Simulation summary

Within r2SCAN+U, Mg2Ti7O15 (P21/m, No. 11) is found to have a theoretical whole band gap of the insulating spin of 3.93 eV. Mn8O13F3 (P1) was studied in r2SCAN+U, where its theoretical whole band gap of the insulating spin equals 2.93 eV. BaEuAg2As2 (P-3m1, No. 164) was studied in r2SCAN+rVV10, where its theoretical whole band gap of the insulating spin equals 0.45 eV. full-Heusler Mn2TiSi was studied in r2SCAN meta-GGA, where its theoretical whole band gap of the insulating spin equals 0.69 eV. Within r2SCAN meta-GGA, Mn2PuS4 (Cmcm, No. 63) is found to have a theoretical whole band gap of the insulating spin of 1.21 eV. Sr2MgFeO6 (Fm-3m, No. 225) was studied in r2SCAN+U, where its theoretical whole band gap of the insulating spin equals 1.23 eV. Li3FeP8O24 (C2, No. 5) was studied in r2SCAN+U, where its theoretical whole band gap of the insulating spin equals 6.71 eV. Rb3Pa2H2O5 (I4/mmm, No. 139) was studied in r2SCAN meta-GGA, where its theoretical whole band gap of the insulating spin equals 4.22 eV. LiMn3Br8 (R-3m) was studied in r2SCAN+U+rVV10, where its theoretical whole band gap of the insulating spin equals 3.91 eV. Within r2SCAN+rVV10, Cs5PdAs2 (P63/mmc, No. 194) is found to have a theoretical whole band gap of the insulating spin of 0.43 eV. Within r2SCAN meta-GGA, CaLaIrO6 (P-31c, No. 163) is found to have a theoretical whole band gap of the insulating spin of 0.79 eV. Within r2SCAN+U, CuMn2O5 (Cc) is found to have a theoretical whole band gap of the insulating spin of 2.37 eV.